## AgCuLi (space group No. 156)
rMS-RPBEl results
calculated energy band gap: 0.0 eV

## ordered Sc<sub>0.5</sub>In<sub>0.25</sub>Ga<sub>0.25</sub>N (space group No. 65)
PET-OMAD-S+D3(BJ) (machine-learned potential) results
V/N: 11 Å³/atom

## ordered Mg<sub>0.5</sub>Cd<sub>0.5</sub>SiP<sub>2</sub> (space group No. 82)
r2SCAN+rVV10 results
E<sub>form</sub>: -0.4 eV per atom

## low-pressure magnesium boronitride
PBEsol results
remark: doubtful
average high-frequency dielectric constant: 4.191
n<sub>∞</sub> (orientational average): 2.047

## W3NbC4 (space group P-6m2)
HISS results
calculated energy band gap: 0.0 eV

## CuGa<sub>2</sub>LiS<sub>3</sub>Se (space group No. 1)
HSEsol results
V/N: 20 Å³/atom

## LaRuP (space group P63/mmc)
SevenNet-0 (machine-learned potential) results
lowest ω<sub>opt</sub>(Γ) (< 0 if imaginary): -63.70 cm-1

## Ba<sub>2</sub>AlNbO<sub>6</sub> (barium aluminum niobate) (space group No. 225)
r2SCAN+D3(BJ)-ATM results
E<sub>form</sub>: -3.3 eV per atom

## HgZr<sub>3</sub> (space group No. 223)
LDA results
calculated energy band gap: 0.0 eV

## Ag<sub>3</sub>NaS<sub>4</sub>Ti (space group No. 215)
PBEsol results
harmonic mean of the directional hole effective masses: 0.661 mₑ
G<sub>VRH</sub>: 13.29 GPa
modulus of elasticity (Hill average): 35.98 GPa
elastic constant C<sub>11</sub>: 70.11 GPa
elastic constant C<sub>12</sub>: 26.25 GPa

## Ba3BN3 (space group P4/mmm)
WC results
V/N: 21 Å³/atom

## AlF<sub>6</sub>Sc (space group No. 225)
HSE06 results
remark: doubtful
electron band mass: 6.23 mₑ